First-principles data

With PET-OMAD-S+D3(BJ) (machine-learned potential), we obtain for lithium aluminum diselenide in I-42d a ΔEf of -1.02 eV per atom.
With PBEsol, we obtain for V5Mo4Rh in P4/mmm a ΔEf of -0.17 eV per atom.
Calculations on La2ScTe2S2 in I4/mmm with LDA (remark: doubtful: it includes the strain energy of another functional's geometry) yield a ΔEf of -1.87 eV per atom.
With r2SCAN+D3(BJ), we obtain for NbVO5 in Pnma a ΔEf of -2.69 eV per atom.
With MACE-MPA-0 (machine-learned potential), we obtain for LuCuO2 in R-3m a ΔEf of -2.60 eV per atom.
Calculations on SrPt2InSb in P21/m with TM (remark: doubtful: it includes the strain energy of another functional's geometry) yield a ΔEf of -0.73 eV per atom.
Calculations on ordered CdSe0.2Te0.8 in I-4 with PBEsol yield a ΔEf of -0.41 eV per atom.
With r2SCAN, we obtain for RuIrO4 in I41md a ΔEf of -1.08 eV per atom.
Calculations on a free-standing 2D crystal of TaWMoSe6 in Cm (number of layers: 1) with HSE06+D3(BJ) (remark: doubtful: it includes the strain energy of another functional's geometry) yield a ΔEf of -0.57 eV per atom.
With LDA, we obtain for Rb2SrSn2S4 in C2/m a ΔEf of -1.33 eV per atom.
With PET-OMAD-S (machine-learned potential), we obtain for HgAlGaTe2Se2 in P1 a ΔEf of -0.43 eV per atom.
With r2SCAN+SOC, we obtain for La5P4S in I4/mmm (remark: doubtful: it includes the strain energy of another functional's geometry) a ΔEf of -1.99 eV per atom.
With PET-OMAD-S (machine-learned potential), we obtain for Ca3IrAl3Si2 in P-62m a ΔEf of -0.59 eV per atom.
With mBEEF, we obtain for Ga3BNAs3 in Cm (remark: doubtful: it includes the strain energy of another functional's geometry) a ΔEf of -0.12 eV per atom.
Calculations on LaY5Ir2O14 in C2/m with r2SCAN+rVV10 (remark: doubtful: it includes the strain energy of another functional's geometry) yield a ΔEf of -2.99 eV per atom.
Calculations on Te4Bi3AsCl4 in Cm with PET-MAD-S 1.6+D3(BJ) (machine-learned potential) yield a ΔEf of -0.65 eV per atom.
Calculations on Hf3PtS8 in P2/m with r2SCAN+D3(BJ) yield a ΔEf of -1.51 eV per atom.
With HSE06, we obtain for Cu2AlTeSe2 in Cmc21 (remark: doubtful: it includes the strain energy of another functional's geometry) a ΔEf of -0.45 eV per atom.
With PET-OMat-S (machine-learned potential), we obtain for a free-standing 2D crystal of ZrSnSe4 in Pmn21 (number of layers: 1) (remark: doubtful: it includes the strain energy of another functional's geometry) a ΔEf of -0.79 eV per atom.
With PET-OMAD-S (machine-learned potential), we obtain for Ag6SiGeTe8 in Pm a ΔEf of 0.01 eV per atom.
Calculations on CaMg5ZnCu in Imm2 with optB88-vdW (remark: doubtful: it includes the strain energy of another functional's geometry) yield a ΔEf of -0.13 eV per atom.
With revTPSS, we obtain for Hf2TiZrO8 in I-4 (remark: doubtful: it includes the strain energy of another functional's geometry) a ΔEf of -3.38 eV per atom.
Calculations on La3ZnN in R-3c with r2SCAN yield a ΔEf of -0.80 eV per atom.
Calculations on La4NP2Sb in Cmcm with MACE-MPA-0 (machine-learned potential) yield a ΔEf of -1.44 eV per atom.